trigonal LaYO3 [P3m1] by DFT (PBE) (remark: doubtful: it includes the strain energy of another functional's geometry) -> formation energy -3.42 eV per atom
tetragonal ordered Cd0.5Mg0.5Se0.5Te0.5 [P4/mmm] by PET-OMAD-S (machine-learned potential) -> formation energy -0.66 eV per atom
petedunnite (CaZnSi2O6) [C2/c] by DFT (PBE) (remark: doubtful: it includes the strain energy of another functional's geometry) -> formation energy -2.55 eV per atom
Nb3Cr2N5 [C2/m] by DFT (PBE) -> formation energy -0.74 eV per atom
trigonal Au3Pd4Sn2 [P-3m1] by DFT (PBEsol) -> formation energy 0.01 eV per atom
TaMoN2 [P-6m2] by DFT (PBE) -> formation energy -0.89 eV per atom
tetragonal Li2ZnO4 [I41/amd] by DFT (PBEsol) -> formation energy -0.58 eV per atom
tetragonal AgScSe2 [I41/amd] by PET-MAD-S 1.6 (machine-learned potential) -> formation energy -1.25 eV per atom
ZnSiO3 [C2/m] by LAK (remark: doubtful: it includes the strain energy of another functional's geometry) -> formation energy -2.32 eV per atom [experimental value: ZnSiO3 (phase not stated): formation enthalpy -1260 kJ/mol, or -2.612 eV/atom (298 K)]
tetragonal ordered Sn0.0625Ge0.0625Si0.875 [P-42m] by DFT (PBE) -> formation energy 0.05 eV per atom
orthorhombic Au2SnS3 [Imm2] by PET-MAD-S 1.6 (machine-learned potential) -> formation energy -0.13 eV per atom
rhombohedral Ga2Te3 [R-3m] by DFT-LDA -> formation energy -0.19 eV per atom [experimental value: Ga2Te3 (F-43m): formation enthalpy -193 kJ/mol (298 K, calorimetry)]
BaSnTi2O6 [Amm2] by DFT (PBE) -> formation energy -2.67 eV per atom
trigonal NbTa2C2Si [P-3m1] by MACE-MPA-0 (machine-learned potential) -> formation energy -0.45 eV per atom
trigonal In3Al3N5P [P3m1] by DFT-LDA (remark: doubtful: it includes the strain energy of another functional's geometry) -> formation energy -0.82 eV per atom
cubic PbCaZrTiO6 [F-43m] by r2SCAN meta-GGA (remark: doubtful: it includes the strain energy of another functional's geometry) -> formation energy -3.04 eV per atom
cubic Ta4GeC3 [P-43m] by PET-MAD-S 1.6 (machine-learned potential) -> formation energy 0.06 eV per atom
hexagonal ordered Sn0.5Ge0.5 [P63mc] by DFT (PBE) -> formation energy 0.04 eV per atom
orthorhombic CuInSSe [Pmm2] by DFT (PBEsol) -> formation energy -0.45 eV per atom
orthorhombic Sc2GaN3 [Immm] by DFT (PBE) -> formation energy -1.22 eV per atom
monoclinic FePd [C2/m] by PET-OMat-S (machine-learned potential) -> formation energy -0.05 eV per atom
rhombohedral PbGa5P4 [R3m] by SevenNet-0 (machine-learned potential) -> formation energy -0.27 eV per atom
W3Cr3Ga2 [Pmm2] by PET-OMat-S (machine-learned potential) -> formation energy 0.12 eV per atom
tetragonal LiMgH2 [P4/mmm] by DFT (PBEsol) -> formation energy -0.04 eV per atom